crystal, space group, method, n-type DOS effective mass [mₑ], effective DOS Nc (T = 300 K) [cm⁻³], separation between the lowest conduction band and the next one of the same spin [eV], spin splitting between the conduction band edges [eV], hole effective mass [mₑ], hole DOS effective mass [mₑ]
Li2SrMnCl6, R3, r²SCAN+U, 17, 1.7e+21, 0.00, 0.23, 11, 9.5